Crystal & Space group & System & Functional & Remark & Result \\
\hline
TaP & Cmcm & -2% biaxial strain in the (001) plane & LDA & - & density of states within about 0.2 eV of the Fermi level 0.398 states/eV per atom; mean Fermi velocity 4.632 10⁵ m/s; energy relative to the unstrained cell 19.47 meV/atom; mean in-plane stress, positive in tension -11.29 GPa \\
WMo$_{6}$ & C2/m & -0.8% biaxial strain in the (001) plane & SG4 & - & density of states within about 0.2 eV of the Fermi level 0.609 states/eV per atom \\
ZrRuSi & P-62m & +4.5% uniaxial strain along [11-20], other dimensions held & PBEsol & - & density of states within about 0.2 eV of the Fermi level 0.505 states/eV per atom; energy relative to the unstrained cell 31.17 meV/atom; uniaxial stress, positive in tension 13.59 GPa \\
FePt$_{4}$Pd$_{3}$ & I4/mmm & - & PBEsol & - & density of states within about 0.2 eV of the Fermi level 1.169 states/eV per atom; spin polarisation near the Fermi level -10.03 %; largest spin moment on one atom 3.210 μB; magnetocrystalline anisotropy (positive for an easy axis) 0.833 meV/atom; magnetocrystalline anisotropy per volume (positive for an easy axis) 9.221 MJ/m³; orbital moment of the most magnetic element 0.074 μB \\
Mn2CrGeS6 & R3 & +4.5% uniaxial strain along [0001], other dimensions held & r²SCAN & - & density of states within about 0.2 eV of the Fermi level 0.190 states/eV per atom; spin polarisation near the Fermi level 63.42 %; largest spin moment on one atom 3.650 μB \\
Pt$_{2}$NiAl$_{3}$ & P-4m2 & - & LDA & - & density of states within about 0.2 eV of the Fermi level 0.501 states/eV per atom \\
PtCo3Ge2 & P-6m2 & - & PBEsol+SOC & - & density of states within about 0.2 eV of the Fermi level 1.121 states/eV per atom; largest spin moment on one atom 0.801 μB; largest orbital moment on one atom, in size 0.086 μB \\
CeN & Fm-3m & -1% biaxial strain in the (111) plane & LAK & - & density of states within about 0.2 eV of the Fermi level 1.186 states/eV per atom; mean Fermi velocity 2.197 10⁵ m/s; energy relative to the unstrained cell 2.968 meV/atom; mean in-plane stress, positive in tension -2.797 GPa \\
AuCu4In & Cmmm & on the lattice of AuAg4In & PBEsol & - & density of states within about 0.2 eV of the Fermi level 0.325 states/eV per atom \\
TiRh$_{3}$ & P6$_{3}$/mmc & - & PBEsol & - & density of states within about 0.2 eV of the Fermi level 0.855 states/eV per atom \\
NiCoC2 & Pm, No. 6 & - & PBEsol & - & density of states within about 0.2 eV of the Fermi level 0.759 states/eV per atom; mean Fermi velocity 2.463 10⁵ m/s \\
BaCaTaNbO$_{6}$ & F-43m & +1% uniaxial strain along [001] & PBEsol & - & density of states within about 0.2 eV of the Fermi level 0.254 states/eV per atom; energy relative to the unstrained cell 1.284 meV/atom; uniaxial stress, positive in tension 3.222 GPa \\
PuIr$_{3}$B$_{2}$ & P6/mmm & +1.6% biaxial strain in the (0001) plane & r2SCAN+SOC & - & density of states within about 0.2 eV of the Fermi level 0.553 states/eV per atom; largest spin moment on one atom 5.153 μB; largest orbital moment on one atom, in size 1.600 μB \\
YTiPt$_{6}$ & P4/mmm & +3.38% shear strain between [110] and [001] & r2SCAN+SOC & - & density of states within about 0.2 eV of the Fermi level 0.490 states/eV per atom; energy relative to the unstrained cell 6.173 meV/atom; shear stress 3.654 GPa \\
MnPdNiGa & I-4m2 & +2% biaxial strain in the (001) plane & TASK & - & density of states within about 0.2 eV of the Fermi level 0.357 states/eV per atom; mean Fermi velocity 7.172 10⁵ m/s; spin polarisation near the Fermi level 2.20 %; largest spin moment on one atom 4.066 μB \\
WCo & Pmma & - & r²SCAN & - & density of states within about 0.2 eV of the Fermi level 0.796 states/eV per atom; mean Fermi velocity 4.202 10⁵ m/s \\
Ta$_{5}$Te$_{2}$ & I4/mmm & - & LDA & - & density of states within about 0.2 eV of the Fermi level 0.698 states/eV per atom \\
Mo$_{2}$IrO$_{6}$ & P-3m1 & at 7.5 GPa & SCAN & not the ground state & density of states within about 0.2 eV of the Fermi level 0.181 states/eV per atom; spin polarisation near the Fermi level -20.26 %; largest spin moment on one atom 1.760 μB \\
HfPd4Sn3 & R-3m & - & LDA & - & density of states within about 0.2 eV of the Fermi level 0.441 states/eV per atom \\
HgGaSe$_{2}$ & I4/mcm & at 8 GPa & optB88-vdW & - & density of states within about 0.2 eV of the Fermi level 0.367 states/eV per atom \\
CaScMg$_{4}$Cu$_{4}$ & P-1 & - & HSE12s & - & density of states within about 0.2 eV of the Fermi level 0.489 states/eV per atom \\
WAlF$_{6}$ & Fm-3m & - & LDA & - & density of states within about 0.2 eV of the Fermi level 1.742 states/eV per atom \\
AgAu$_{3}$In & P-1 & - & r²SCAN & doubtful & density of states within about 0.2 eV of the Fermi level 0.273 states/eV per atom \\
Sc$_{3}$SiS$_{2}$ & Immm & +0.5% biaxial strain in the (001) plane & HSE06 & - & density of states within about 0.2 eV of the Fermi level 0.234 states/eV per atom; energy relative to the unstrained cell 0.546 meV/atom; mean in-plane stress, positive in tension 0.987 GPa \\